Formula	System	Method	Remark	Shortest P-Si distance from the solute [Å]	Shortest P-Ti distance from the solute [Å]	Bader charge of solute P [e]	Voronoi volume of the P solute [Å3]
C54 TiSi₂(001)/TiN(111) (N-terminated) coincidence interface with P at a substitutional Si site	most stable site, one solute atom per 1.38 nm², matched at 7:19 surface cells, rotated by 4.2°, TiN strained by -3.1% and -3.6%, with a the shortest axis and c the longest	r2SCAN	an idealized interface, with no sites tried inside the TiN	2.27	2.50	-1.55	15.7